{"compound": "ordered LaTe0.75S0.25(11-20) slab", "space_group": "#166", "system": "4.4 Å film", "method": "r2SCAN+rVV10", "remark": "doubtful", "DOS near E_F (about ±0.2 eV) [states/eV per atom]": 0.984}